formula	symmetry	theory	E_f [eV per atom]
Ti2AlO4	Fd-3m	GGA-PBEsol	-2.86